1. cubic GaP: DFT (r2SCAN) (remark: doubtful: it includes the strain energy of another functional's geometry) ΔEf -0.51 eV per atom [expt.: formation enthalpy -103.8 kJ/mol (from red phosphorus)]
2. La2BC3 [Amm2]: DFT (PBEsol) ΔEf 0.01 eV per atom
3. AlGaNAs [Pm]: DFT (PBE) (remark: doubtful: it includes the strain energy of another functional's geometry) ΔEf -0.49 eV per atom
4. AgCo [R-3m]: DFT (PBE) ΔEf 0.43 eV per atom